First-principles data

monoclinic Ga2InAlN3As (space group Cm, monoclinic) / HSE06 / mean distance from the N site to its 4 nearest neighbours 2.041 Å